First-principles data

SnVO(PO$_4$) (P$\bar{1}$)
functional: r2SCAN+U
average self-force constant of Sn: 131 N/m
average self-force constant of V: 305 N/m
average self-force constant of P: 955 N/m
average self-force constant of O: 298 N/m

BiTiSbO$_6$ (P$\bar{3}$1c)
functional: DFT (r2SCAN)
average self-force constant of Bi: 129 N/m
average self-force constant of Ti: 321 N/m
average self-force constant of Sb: 576 N/m
average self-force constant of O: 200 N/m

HgCdS$_2$ (P$\bar{4}$m2)
functional: r2SCAN+rVV10
average self-force constant of Hg: 69 N/m
average self-force constant of Cd: 96 N/m
average self-force constant of S: 122 N/m

rutile SnO2 (P42/mnm)
functional: DFT (r2SCAN)
average self-force constant of Sn: 418 N/m
average self-force constant of O: 241 N/m

NiGe$_3$P$_4$ (I$\bar{4}$2m)
functional: DFT (r2SCAN)
average self-force constant of Ni: 190 N/m
average self-force constant of Ge: 194 N/m
average self-force constant of P: 204 N/m

CuMo$_2$SbO$_8$ (C2/c)
functional: DFT (r2SCAN)
average self-force constant of Cu: 73 N/m
average self-force constant of Mo: 652 N/m
average self-force constant of Sb: 249 N/m
average self-force constant of O: 219 N/m

Cd2TeS (I-42d)
functional: r2SCAN+rVV10
average self-force constant of Cd: 85 N/m
average self-force constant of Te: 111 N/m
average self-force constant of S: 120 N/m

HgZnTe$_2$ (I$\bar{4}$2d)
functional: r2SCAN+rVV10
average self-force constant of Hg: 65 N/m
average self-force constant of Zn: 84 N/m
average self-force constant of Te: 115 N/m